Calculated properties

Task: estimate the DFT-r2SCAN result for Rh4Si5 (P21/m, No. 11).
Answer: mean Bader charge (Rh) -1.02 e and mean Bader charge (Si) 0.81 e

Task: estimate the r²SCAN+rVV10 result for C14H13N3O2 (P-1, No. 2).
Answer: mean Bader charge (C) 0.38 e, mean Bader charge (H) 0.07 e, mean Bader charge (O) -1.19 e and mean Bader charge (N) -1.32 e

Task: estimate the DFT-r2SCAN result for BaIr2Si2 (Fddd, No. 70).
Answer: interband ε2 (3 eV) 9.3 and interband ε2 (5 eV) 7.0

Q: What does DFT-r2SCAN give for As2CeP3 (P21/m, No. 11)?
A: The nearest neighbours (P–P) is 2.22 Å, the nearest neighbours (As–P) is 2.30 Å and the nearest neighbours (Ce–P) is 2.99 Å.